BiSbSTe2 (Cm), -2% uniaxial strain along [010] | r2SCAN+D3(BJ) | lowest optical phonon at the zone centre (negative if imaginary) 27.05 cm⁻¹
ordered In₀.₆Ga₀.₄P₀.₈Sb₀.₂ (Cm), +0.75% [100]/[010] shear strain | HSE | lowest optical phonon at the zone centre (negative if imaginary) 60.73 cm⁻¹
In3SbSe2 (I4/mmm) | r²SCAN | lowest optical phonon at the zone centre (negative if imaginary) 26.77 cm⁻¹
TiGeO₄ (Cmmm), -1.5% axial strain in the [001] direction | r²SCAN | lowest optical phonon at the zone centre (negative if imaginary) 150.1 cm⁻¹ | mean lattice thermal conductivity at 300 K 25.66 W/(m K) | mean lattice thermal conductivity at 300 K with a single isotope of each element 26.23 W/(m K)